Computed values

Q: What does r²SCAN give for HoAlO3 in Pnma (remark: without LO-TO splitting)?
A: The highest optical phonon frequency at Γ is 739 1/cm.

Q: What does r²SCAN give for monoclinic CsAg3S2 in C2/m, #12?
A: The static dielectric constant κ is 13.2.

Task: estimate the r²SCAN result for Ra2MgMoO6 in Fm-3m (at 600 K).
Answer: median mean free path of heat carriers 24 nm, thermal-conductivity-weighted median phonon group velocity 2.7 km/s and median τph (heat carriers) 7.7 ps

Task: estimate the HSE06 result for LiDyGe in P-62m.
Answer: ni at 300 K 3.2e+19 cm⁻³, ni at 600 K 5.9e+19 cm⁻³ and ni at 900 K 1e+20 cm⁻³